DFT results

| Crystal | Case | Theory | Remark | Result |
|---|---|---|---|---|
| amorphous gallium zinc oxide with an atomic Ga:Zn ratio of 1:5 | O atom (of those within 4 Å) whose 1s level changes most at an O vacancy (charge 0) | LAK with a full core hole on r²SCAN geometries | such values missed their lab check; a learned potential made the glass; some sites include a lasting rearrangement of the glass | site-matched ΔEc of the O K edge relative to the pristine host, averaged over 3 sites bonded to 3 Zn 0.06 eV; site-matched ΔEc of the O K edge relative to the pristine host, averaged over 9 sites bonded to 4 Zn 0.06 eV |
| amorphous indium gallium oxide with an atomic In:Ga ratio of 3:1 | O atom (of those within 4 Å) whose 1s level changes most at an O vacancy (charge 0) | r²SCAN with half a core hole | such values missed their lab check; a learned potential made the glass; some sites may ionize in a larger cell; some sites aren't minima in HSE06; some sites include a lasting rearrangement of the glass | O K-edge absorption centroid shift relative to the same atom without the defect, averaged over the 3 sites coordinated by 3 In and 1 Ga -0.14 eV; site-matched ΔEc of the O K edge relative to the pristine host, averaged over 5 sites bonded to 4 In -0.26 eV; O K-edge absorption centroid shift relative to the same atom without the defect, averaged over the 3 sites coordinated by 1 In and 2 Ga -0.04 eV |
| amorphous indium gallium oxide with an atomic In:Ga ratio of 1:2 | O atom (of those within 4 Å) whose 1s level changes most at an O vacancy (charge 0) | r²SCAN with half a core hole | such values missed their lab check; a learned potential made the glass; some sites may ionize in a larger cell; some sites include a lasting rearrangement of the glass | O K-edge absorption centroid shift relative to the same atom without the defect, averaged over the 3 sites coordinated by 2 In and 2 Ga -0.35 eV; O K-edge absorption centroid shift relative to the same atom without the defect, averaged over the 14 sites coordinated by 1 In and 2 Ga -0.12 eV |
| InGaZnO4 in a low-density amorphous state at 5.24 g/cm³ | O atom (of those within 4 Å) whose 1s level changes most at an O vacancy (charge 0) | r²SCAN with a full core hole | such values missed their lab check; a learned potential made the glass; some sites aren't minima in HSE06; some sites include a lasting rearrangement of the glass | O K-edge absorption centroid shift relative to the same atom without the defect, averaged over the 5 sites coordinated by 1 In and 2 Ga 0.19 eV; per-atom defect-induced shift of the O K-edge centroid, averaged over the 8 O sites coordinated by 1 In, 1 Ga and 1 Zn 0.02 eV |